| Crystal | Symmetry | System | Functional | Remark | Result |
|---|---|---|---|---|---|
| La2MgY | P4mm | ε_biax = +1.6% in the (001) plane | SOGGA | without LO-TO splitting | top zone-centre optical mode 207 1/cm |
| Y4Se3S3 | Pmc21 | on the lattice of La4Se3S3 | vdW-DF-C09 | doubtful: a control may not isolate what it is meant to, or may not be quite as described | calculated bandgap energy 1.05 eV |
| BIn2NP2 | Cm | - | PET-OMat-S (machine-learned potential) | - | formation energy from the elements -0.09 eV per atom |
| CdPbSn2Te4 | P2/m | - | DFT-PBEsol | - | bulk elastic modulus 48 GPa |
| LuIn6GaN8 | P3m1 | - | DFT-PBEsol | - | second-order elastic constant C33 228.7 GPa; second-order elastic constant C44 45.06 GPa; Poisson's ratio (Hill) 0.330; polycrystalline P-wave velocity 5.388 km/s; shear sound speed (polycrystalline) 2.716 km/s; Debye temperature from elastic wave velocities 366.9 K |
| BrTeTl3 | C2/m | ε_biax = -1.5% in the (100) plane | DFT-r2SCAN | - | lowest Γ-point phonon frequency excluding acoustic modes (imaginary reported as negative) 15.22 1/cm |
| Cl2F4HfK2 | C2/m | - | PET-MAD-S 1.6 (machine-learned potential) | - | G_VRH 8.77 GPa; polycrystalline Young's modulus (Hill) 23.15 GPa; Poisson's ratio (Hill) 0.321; polycrystalline P-wave velocity 3.010 km/s; shear sound speed (polycrystalline) 1.546 km/s; Debye temperature from elastic wave velocities 189.0 K |
| ordered Cd0.75Mg0.25S0.5Se0.5 | P3m1 | - | DFT-PBEsol | - | harmonic average of the effective mass of holes over crystal directions 0.349 m₀; G_VRH 15.75 GPa; polycrystalline Young's modulus (Hill) 43.12 GPa; second-order elastic constant C11 77.54 GPa; second-order elastic constant C12 46.67 GPa |
| ordered ZnS0.5Se0.5 | P3m1 | ε_[0001] = +1.5%, uniaxial | DFT-HSE06 | - | calculated bandgap energy 2.58 eV |
| GaNiPt2 | P4/mmm | [001]–[100] shear strain: +2.25% | HSE12s | doubtful | shear stress τ 2.194 GPa |
| AsCaNNi | P4/nmm | - | DFT-PBEsol | - | electron-phonon resistivity at 300 K 38.6 uOhm cm |
| ScSbO4 | Cmmm | on the lattice of ScBiO4 | DFT-HSE06 | - | calculated smallest direct gap 2.579 eV |